Calculated properties

Calculations on Ni7 Sc1 Zr1 [Cm] with PBEsol yield a N(E) within ~0.2 eV of EF of 0.886 states/eV per atom.